First-principles data

We ran PET-OMAD-S (machine-learned potential) on Sr3SnTe4 (#25) and found that its cell volume per atom is 35.0 A^3/atom.

When a (11-20) slab of CaZnAsH (#166) (10.2 Å thick film) is calculated with r²SCAN, the E_vac − E_CBM is 2.88 eV.

We ran r²SCAN on a (11-20) slab of YbHg2 (#191) (9.7 Å thick film) and found that its electron work function is 3.87 eV.

We ran LDA on a neutral Y vacancy defect (next to 6 Al, 12 Ni and 2 Y) in YNi3AlB (#191) (relative to the pure elements, supercell of 36 atoms) (remark: doubtful: it includes the strain energy of another functional's geometry) and found that its energy of formation is 1.89 eV.